First-principles data

Formula & System & Method & Remark & Bader charge of C (ground state) [e] & Range of the initial-state C 1s shifts over the like atoms (highest less lowest) [eV] \\
\hline
hydroxylated monoclinic HfO$_{2}$(-111) surface (2.3 terminal OH/nm², 2.3 bridging OH/nm²) & C atom (in C5H5Co; bonded to H, 2 C and Co; one of 5 alike) of the adsorbed product of the step O-H* + CoCp2 → O-Co(C5H5)* + CpH, coverage 0.76 × 10¹⁴ cm⁻² & r2SCAN on r2SCAN+rVV10 geometries & the product may have lower forms & -0.24 & 0.12 \\